1. AlPO4 (I-4): HSE06 theoretical least direct gap 7.67 eV
2. HfNiGa (#189), (10-11)-oriented surface, spin polarisation off: r2SCAN surface energy 2.11 J/m²
3. Sc5Zr5Ga6 (#38): r2SCAN, from the optical spectrum plasma energy of the free electrons 1.51 eV
4. Lu2(CN2)3 (#167): r2SCAN Debye mean of the sound speeds 2.47 km/s, highest sound speed in any direction 8.27 km/s, lowest sound speed in any direction 1.78 km/s, acoustic impedance of a polycrystal 23.7 MRayl, least lattice thermal conductivity at 300 K by Cahill's model 0.81 W/(m K)
5. Hf2Ta2Rh (#139): r2SCAN shear modulus 64 GPa, Young's modulus 171 GPa
6. Sc3GaS6 (#146): phonons at Γ and the response to a field (r2SCAN) static permittivity, as AMSET was given it 25.3, polar phonon's effective energy 40 meV
7. TlPb4Se5 (#87): r2SCAN spin polarisation of the current, negative for the minority spin 0.00 %, lowest plasma frequency of any direction 2.14 eV, highest plasma frequency of any direction 2.51 eV, resistivity times mean free path 47.7 10⁻¹⁶ Ω m², resistivity times mean free path, along the best axis 40.6 10⁻¹⁶ Ω m², resistivity times mean free path, along the worst axis 52.2 10⁻¹⁶ Ω m²
8. Cu6TaNbSe8 (P-4m2): r2SCAN formation energy -0.60 eV per atom
9. YTa3O9 (#11): G₀W₀@r2SCAN complexity factor of the holes by G0W0 5.0, hole mass by G0W0, in the lightest direction 1.44 mₑ, hole mass by G0W0, in the heaviest direction 9.27 mₑ, assured complexity factor of the holes by G0W0 2.0, assured density-of-states mass of the holes by G0W0 2.74 mₑ
10. Hf2ZrIrN (#63): the Boltzmann equation for a metal (r2SCAN, scaled by Ziman's formula, with PBEsol's spin-orbit correction) phonon-limited resistivity at 77 K by Ziman's formula in r2SCAN, with any correction for spin-orbit coupling 7.80 μΩ cm
11. SrIn3Ga (#107): r2SCAN volume 26.9 Å³ per atom
12. perovskite DyGaO3: PBEsol, with the gap widened to HSE06's (remark: 4f levels left out) electronic permittivity with the gap widened to HSE06's 4.1, static permittivity with the gap widened to HSE06's 22.6
13. SnVO4 (#12): HSE06 theoretical band gap 2.19 eV
14. Ca2Ge3O8 (#12), temperature: 300, mass of: Ge, mass: 118.7: Boltzmann equation in r2SCAN, with Ge's mass set to 118.7 share of the lattice thermal conductivity that is tunnelling between modes at 300 K by the Boltzmann equation in r2SCAN, with one element's mass changed 6.11 %, share of the heat-carrying phonons' scattering that is by four-phonon collisions at 300 K by the Boltzmann equation in r2SCAN, with one element's mass changed 6.6 %, free path beyond which half of the heat is carried at 300 K by the Boltzmann equation in r2SCAN, with one element's mass changed 54.0 nm, lattice thermal conductivity along a at 300 K by the Boltzmann equation in r2SCAN, with one element's mass changed 6.76 W/(m K), lattice thermal conductivity along b at 300 K by the Boltzmann equation in r2SCAN, with one element's mass changed 5.70 W/(m K), lattice thermal conductivity along c at 300 K by the Boltzmann equation in r2SCAN, with one element's mass changed 9.05 W/(m K)
15. pyrite-type RhTe2: r2SCAN+rVV10 magnetic moment 0.00 μB per atom
16. NiAlMo2O8 (#1): r2SCAN+U formation energy -2.11 eV per atom
17. wurtzite GaN (P63mc): HSE06 magnetic moment 0.00 μB per atom
18. Ba3Mn2O8 (#166): r2SCAN+U density 5.33 g/cm³, energy above competing phases 0 meV/atom; vs lab value: density 5.25 g/cm³
19. Ni4SnGeO8 (#71): r2SCAN+U bulk modulus 146 GPa
20. Ti4MoC5 (#166): fully quasi-harmonic phonons in HSE06 (with r2SCAN's k-mesh correction) mean linear thermal expansion at 300 K in the full quasi-harmonic approximation by HSE06 6.4 10⁻⁶/K
21. RuSb (#62): r2SCAN+rVV10 shear modulus 61 GPa, Young's modulus 162 GPa
22. HgTeO3 (#2), (1 0 -1)-oriented surface: r2SCAN ionization energy 6.43 eV
23. Co2Si3 (#194): r2SCAN volume 12.5 Å³ per atom
24. Zn2Pd3O8 (#12), temperature: 300: HSE06 lattice thermal conductivity in its best direction at 300 K by the Boltzmann equation in HSE06 16.31 W/(m K), mean lattice thermal conductivity with one isotope of each element at 300 K by the Boltzmann equation in HSE06 12.33 W/(m K), share of the heat-carrying phonons' scattering that is by four-phonon collisions at 300 K by the Boltzmann equation in HSE06 7.4 %, free path beyond which half of the heat is carried at 300 K by the Boltzmann equation in HSE06 75.3 nm, lattice thermal conductivity along a at 300 K by the Boltzmann equation in HSE06 6.23 W/(m K), lattice thermal conductivity along b at 300 K by the Boltzmann equation in HSE06 13.93 W/(m K)
25. SrPd8Cu4 (I4/mmm), (210) surface: r2SCAN surface energy 1.55 J/m²
26. PbTi3O7 (#11): r2SCAN electronic permittivity by r2SCAN 5.94
27. ScTi (#187): r2SCAN shear modulus 37 GPa, Young's modulus 95 GPa
28. AlICl2 (#12), (0 0 1)-oriented surface: r2SCAN+rVV10 surface energy 0.08 J/m²
29. NdMoO4 (#15): HSE06 (remark: 4f moments left out) largest atomic moment 0.46 μB, magnetisation 0.00 T, lead of parallel spins over the best other order -4 meV per magnetic atom
30. Sc2TeS2 (#70): r2SCAN shear modulus 33 GPa, Young's modulus 83 GPa
31. calcite-type ScBO3 (#167): DD-RSH-CAM theoretical band gap 8.38 eV
32. Li4Sn3V5O16 (#1), (1 0 0)-oriented surface: r2SCAN surface energy 0.83 J/m²